DFT results

bare Cu(111) versus amorphous SiO2 with 4.1 OH per nm², initial uptake of methoxo(methyl)bis(methylcyclopentadienyl)hafnium after the inhibitor (dimethylamino)trimethylsilane (100 Pa; a layer with a one-molecule gap in each cell wherever it stays), precursor at 10 Pa / transition-state theory on rev-vdW-DF2//r2SCAN+rVV10 (no better than guessing on published processes) (remark: this method missed its lab check on sticking probabilities; first steps on ideal surfaces, not a film's selectivity; one patch of a glass that a learned potential made; the limits are for a further step that takes 1 s or no time; the reference surface relaxed to a lower form; the slab has a lower form; this approach missed its lab check on selectivity; uptake on Cu(111) may be too high; uptake on SiO2 may be too high) / lower limit of log_10[R_uptake(Cu(111))/R_uptake(SiO2)] at 150 °C -2.2 / lower limit of log_10[R_uptake(Cu(111))/R_uptake(SiO2)] at 250 °C -2.2 / upper bound of log_10(r_Cu(111)/r_SiO2), r = uptake rate, at 150 °C 6.1 / upper bound of log_10(r_Cu(111)/r_SiO2), r = uptake rate, at 250 °C 4.5